1. KLaPdO<sub>3</sub> (C2/m), (010) biaxial strain, ε = -1.6%: GGA-PBE longest distance from Pd to its first shell of neighbours 2.066 Å, strain normal to the (010) plane 0.679 %